{"formula": "dried amorphous SiO2 surface with strained, exposed Si and a free OH density of 1.4 nm⁻²", "case": "O atom (bonded to 2 O) of intact adsorbed O3, at a coverage of 0.69/nm²", "xc": "r²SCAN+rVV10", "remark": "one small patch, and a learned potential made the glass; the surface is metastable, as it has a lower form", "shortest bond length O-O [Å]": 1.23, "longest bond length O-O [Å]": 1.46, "height above the adsorbate-free surface's top heavy atom [Å]": 1.2}